First-principles data

## substitutional C on an O site with added H near the amorphous SiO₂/amorphous InGaZnO₄ interface, in the amorphous InGaZnO₄, 2.5 Å away from interface 2
DFT-HSE06 results
remark: one site in one model; a metastable level; the glass itself may hold the carrier; the passivant doesn't stay bonded at the defect; includes a wider rearrangement of the stack; an unsure charge correction; its depth differs with its charge; this method missed its lab check
(+6/+5) charge transition level above the a-InGaZnO₄ VBM: 2.14 eV